When gaseous GaMe2(nBu) (name: butyldimethylgallium) is calculated with ωB97M-V//ωB97X-D3(BJ) (remark: not checked against measurements; the ion is at best metastable), the adiabatic electron affinity (AEA) is -0.13 eV and the VDE of the anion is 0.65 eV. When gaseous GaH3(NMe3) (name: trihydrido(trimethylamine)gallium) is calculated with CCSD(T)//ωB97X-D3(BJ) (remark: not checked against measurements; the ion is at best metastable; a dipole-bound anion wouldn't show in this basis), the adiabatic EA (anion relaxes to weakly associated fragments) is -0.68 eV. When gaseous Hf(NMe2)(OEt) (name: (dimethylamido)(ethoxo)hafnium) is calculated with PBE0-D3(BJ)//ωB97X-D3(BJ) (remark: not checked against measurements; more diffuse functions might bind the anion more), the adiabatic electron affinity (AEA) is 0.17 eV and the VDE of the anion is 0.35 eV. When gaseous SiCl(NH2)3 (name: triaminochlorosilane) is calculated with r²SCAN-D4//ωB97X-D3(BJ) (remark: not checked against measurements; the ion is at best metastable), the adiabatic EA (anion relaxes to weakly associated fragments) is -0.68 eV and the VDE of the anionic complex of weakly interacting fragments is 2.99 eV. When gaseous Si(CF3)Cl (name: chloro(trifluoromethyl)silicon) is calculated with ωB97M-V//ωB97X-D3(BJ), the adiabatic electron affinity (AEA) is 1.65 eV. We ran r²SCAN-D4//ωB97X-D3(BJ) on gaseous AlMe2(NHtBu) (name: (tert-butylamido)dimethylaluminium) (remark: not checked against measurements; the ion is at best metastable) and found that its adiabatic electron affinity (AEA) is -0.08 eV and its VDE of the anion is 0.57 eV. When gaseous Si(CF3)F2 (name: difluoro(trifluoromethyl)silicon) is calculated with B2GP-PLYP-D3(BJ)//ωB97X-D3(BJ), the adiabatic electron affinity (AEA) is 2.63 eV. When gaseous dmap (name: 1-dimethylamino-2-propoxyl radical) is calculated with ωB97M-V//ωB97X-D3(BJ), the adiabatic electron affinity (AEA) is 1.80 eV. We ran r²SCAN-D4//ωB97X-D3(BJ) on gaseous NHiPr (name: isopropylaminyl radical) (remark: this method's mean absolute error is over its lab check's limit) and found that its adiabatic electron affinity (AEA) is 0.61 eV. When gaseous Ni(CO)2(SMe2) (name: dicarbonyl(dimethyl sulfide)nickel) is calculated with PBE0-D3(BJ)//ωB97X-D3(BJ) (remark: not checked against measurements; the double hybrid and the other functionals disagree; more diffuse functions might bind the anion more), the adiabatic electron affinity (AEA) is 0.32 eV and the VDE of the anion is 0.41 eV. We ran B2GP-PLYP-D3(BJ)//ωB97X-D3(BJ) on gaseous SiMe2(tBu) (name: (tert-butyl)dimethylsilicon) and found that its adiabatic electron affinity (AEA) is 0.90 eV. When gaseous Se(NMe2)2 (name: bis(dimethylamido)selenium) is calculated with B2GP-PLYP-D3(BJ)//ωB97X-D3(BJ) (remark: not checked against measurements; the ion is at best metastable), the adiabatic electron affinity (AEA) is 0.00 eV and the VDE of the anion is 1.33 eV. We ran ωB97M-V//ωB97X-D3(BJ) on gaseous CHCN (remark: not checked against measurements) and found that its adiabatic electron affinity (AEA) is 1.96 eV. We ran B2GP-PLYP-D3(BJ)//ωB97X-D3(BJ) on gaseous TeOF (name: fluorooxotellurium) and found that its adiabatic electron affinity (AEA) is 1.95 eV. We ran PBE0-D3(BJ)//ωB97X-D3(BJ) on gaseous H2SO4 (name: sulfuric acid) (remark: not checked against measurements) and found that its adiabatic EA (anion relaxes to weakly associated fragments) is 1.85 eV and its VDE of the anionic complex of weakly interacting fragments is 4.17 eV. We ran ωB97M-V//ωB97X-D3(BJ) on gaseous Co(CO)2(NO)(NH3) (name: amminedicarbonyl(nitrosyl)cobalt) (remark: not checked against measurements; spin-contaminated; the ion is at best metastable) and found that its adiabatic electron affinity (AEA) is 0.34 eV and its VDE of the anion is 0.97 eV. When gaseous IrO(OH)2 (name: dihydroxooxoiridium) is calculated with PBE0-D3(BJ)//ωB97X-D3(BJ) (remark: not checked against measurements; a ground state's spin is unsure), the adiabatic electron affinity (AEA) is 1.61 eV and the VDE of the anion is 2.79 eV. When gaseous SO2F2 (name: sulfuryl fluoride) is calculated with PBE0-D3(BJ)//ωB97X-D3(BJ) (remark: this method's mean absolute error is over its lab check's limit), the adiabatic electron affinity (AEA) is 1.31 eV. We ran r²SCAN-D4//ωB97X-D3(BJ) on gaseous TaH2Cl (name: chlorodihydridotantalum) (remark: not checked against measurements; a ground state's spin is unsure) and found that its adiabatic electron affinity (AEA) is 1.09 eV and its VDE of the anion is 1.38 eV. We ran ωB97M-V//ωB97X-D3(BJ) on gaseous CF2CN (remark: not checked against measurements) and found that its adiabatic electron affinity (AEA) is 1.98 eV. We ran CCSD(T)//ωB97X-D3(BJ) on gaseous GeMe2F2 (name: difluorodimethylgermane) (remark: not checked against measurements; the ion is at best metastable; a dipole-bound anion wouldn't show in this basis) and found that its adiabatic electron affinity (AEA) is -0.35 eV. When gaseous Ta(SiH3)F3 (name: trifluoro(silyl)tantalum) is calculated with ωB97M-V//ωB97X-D3(BJ) (remark: not checked against measurements), the adiabatic electron affinity (AEA) is 1.50 eV. We ran PBE0-D3(BJ)//ωB97X-D3(BJ) on gaseous ZnEt(OiPr) (name: ethyl(isopropoxo)zinc) (remark: not checked against measurements; the ion is at best metastable) and found that its adiabatic electron affinity (AEA) is -0.05 eV and its VDE of the anion is 0.85 eV. When gaseous BCl(NCO) (name: chloro(isocyanato)boron) is calculated with ωB97M-V//ωB97X-D3(BJ) (remark: not checked against measurements), the adiabatic electron affinity (AEA) is 1.34 eV. When gaseous MoI (name: molybdenum monoiodide) is calculated with r²SCAN-D4//ωB97X-D3(BJ) (remark: not checked against measurements), the adiabatic electron affinity (AEA) is 1.45 eV. When gaseous RuF5 (name: ruthenium pentafluoride) is calculated with ωB97M-V//ωB97X-D3(BJ) (remark: not checked against measurements; a ground state's spin is unsure), the adiabatic electron affinity (AEA) is 4.80 eV and the VDE of the anion is 5.52 eV. We ran ωB97M-V//ωB97X-D3(BJ) on gaseous Rh(NH2)2 (name: diamidorhodium) (remark: not checked against measurements; a ground state's spin is unsure) and found that its adiabatic electron affinity (AEA) is 1.25 eV and its VDE of the anion is 1.54 eV. When gaseous SnH(PMe3) (name: hydrido(trimethylphosphine)tin) is calculated with ωB97M-V//ωB97X-D3(BJ) (remark: not checked against measurements; a ground state's spin is unsure), the adiabatic electron affinity (AEA) is 0.39 eV. We ran r²SCAN-D4//ωB97X-D3(BJ) on gaseous Rh(acac)(cod) (name: (acetylacetonato)(1,5-cyclooctadiene)rhodium) (remark: not checked against measurements; the ion is at best metastable) and found that its adiabatic electron affinity (AEA) is -0.01 eV and its VDE of the anion is 0.75 eV. We ran B2GP-PLYP-D3(BJ)//ωB97X-D3(BJ) on gaseous SeF6 (name: selenium hexafluoride) and found that its adiabatic electron affinity (AEA) is 3.28 eV. We ran PBE0-D3(BJ)//ωB97X-D3(BJ) on gaseous SiF3(NHMe) (name: trifluoro(methylamino)silane) (remark: not checked against measurements; the ion is at best metastable; a dipole-bound anion wouldn't show in this basis) and found that its adiabatic electron affinity (AEA) is -0.70 eV. When gaseous AcOnBu (name: butyl acetate) is calculated with ωB97M-V//ωB97X-D3(BJ) (remark: not checked against measurements; the ion is at best metastable), the adiabatic EA (anion relaxes to weakly associated fragments) is -0.24 eV.